Simulation summary

## rock-salt cadmium monoxide
optB88-vdW results
longitudinal wave velocity of the polycrystalline aggregate: 4.977 km/s
S-wave velocity of the polycrystalline material: 2.466 km/s
Debye temperature ΘD from the average sound velocity: 344.9 K
lab value: Debye temperature = 255 K (NaCl structure, diffraction, divalent-ion scattering factors, X-ray Debye-Waller factors)

## beta-tin elemental silicon (space group I4_1/amd)
PBEsol results
longitudinal wave velocity of the polycrystalline aggregate: 7.692 km/s
S-wave velocity of the polycrystalline material: 4.048 km/s
Debye temperature ΘD from the average sound velocity: 546.0 K
lab value: Si (Fd-3m): longitudinal speed of sound = 8.43 km/s (approximate, anisotropic), transverse speed of sound = 5420 m/s (average value); Si (diamond, Fd-3m): Debye temperature = 625 K (mean value)

## beta-mercury(II) sulfide (space group F-43m)
PET-OMat-S+D3(BJ) (machine-learned potential) results
longitudinal wave velocity of the polycrystalline aggregate: 3.250 km/s
S-wave velocity of the polycrystalline material: 1.505 km/s
Debye temperature ΘD from the average sound velocity: 170.5 K
lab value: HgS (cinnabar, P3121): longitudinal speed of sound = 2.4 km/s, transverse speed of sound = 1.27 km/s; HgS (phase not stated): Debye temperature = 152 K (calorimetric, extrapolated to 0 K)

## SrMgGe (space group F-43m), on the lattice of CaMgGe
SevenNet-l3i5 (machine-learned potential) results
longitudinal wave velocity of the polycrystalline aggregate: 5.100 km/s
S-wave velocity of the polycrystalline material: 2.480 km/s
Debye temperature ΘD from the average sound velocity: 279.3 K